crystal  space group  case  method  remark  result
Ta3NbC4  C2/m  +0.8% uniaxial strain along [010]  PBEsol  -  electronic density of states near the Fermi level (within about 0.2 eV) 0.336 states/eV per atom; strain-induced change in total energy 0.985 meV atom⁻¹; σ (uniaxial, tension positive) 4.112 GPa
face-centered cubic tantalum  -  -  PBEsol  -  electronic density of states near the Fermi level (within about 0.2 eV) 1.202 states/eV per atom; average band velocity magnitude at EF 5.713 10⁵ m/s
trigonal Cu3Sn  P-3m1  at 2 GPa  PBE  -  electronic density of states near the Fermi level (within about 0.2 eV) 0.337 states/eV per atom
tetragonal O4SrVZn  I4mm  -  PBEsol  -  electronic density of states near the Fermi level (within about 0.2 eV) 0.496 states/eV per atom; DOS spin polarization near EF 72.76 %; max. atomic spin moment ms 0.606 Bohr magnetons
rhombohedral AgH3Li  R3c  -  PBE+D4  -  electronic density of states near the Fermi level (within about 0.2 eV) 0.093 states/eV per atom
cubic OSnSr3  Pm-3m  on the lattice of Ca3SnO  PBE  -  electronic density of states near the Fermi level (within about 0.2 eV) 0.040 states/eV per atom
zinc blende Sn0.5Ge0.5  -  -  PBE  doubtful  electronic density of states near the Fermi level (within about 0.2 eV) 0.054 states/eV per atom
CoMnTe2  P-3m1  -  PBE  -  electronic density of states near the Fermi level (within about 0.2 eV) 0.741 states/eV per atom; average band velocity magnitude at EF 3.322 10⁵ m/s; DOS spin polarization near EF -6.93 %; max. atomic spin moment ms 3.284 Bohr magnetons